Computed values

* rutile (101) TiO2/HfO2 SL, 2 and 1 cation planes in turn, stress-free, space group P21/c: LDA (remark: not checked against measurements; the rutile cell can't hold a distortion that may lower it) calculated energy gap 2.1 eV
* GaN in the flat-layer P6_3/mmc-type hexagonal structure (planarity imposed), 16.7% of cation sites occupied by B, clamped to the wurtzite phase's (0001) plane at +2% biaxial strain, one quasi-random Ga40B8N48 cell: HSE06 on r2SCAN+rVV10 geometries (remark: this method missed its lab check) calculated energy gap (counting any defect levels) 2.7 eV